Formula; Symmetry; Functional; ΔEg^DFT (initial phase → half-Heusler) [eV]; Relative change in volume on going to the half-Heusler phase [%]
NaBeAs; P63/mmc, #194; the relaxation of a second structure type (r2SCAN+rVV10); 0.35; -12.0